Computed values

formula & space group & system & theory & result \\
\hline
monoclinic Sn2PtS5Se & Cm & biaxially strained by +3% in the (100) plane & HSE06@PBE & calculated bandgap energy 1.51 eV \\
TiRuO4 & P-421m & +1% biaxial strain in the (100) plane & DFT (r2SCAN) & D(E) averaged from about 0.4 eV below to about 0.4 eV above EF 0.489 states/eV per atom; E_strain 1.409 meV per atom; average in-plane stress (σxx + σyy)/2 (tensile > 0) 2.321 GPa \\